| formula | case | method | smallest W–F Wiberg bond index (WBI) | WBI_max(W–F) | WBI for the terminal W–oxo bond |
|---|---|---|---|---|---|
| [WOF5]²⁻ dissolved in water | geometry: octahedral, multiplicity: 2 | ωB97M-V/SMD//B3LYP-D4 with no outer waters | 0.44 | 0.53 | 1.70 |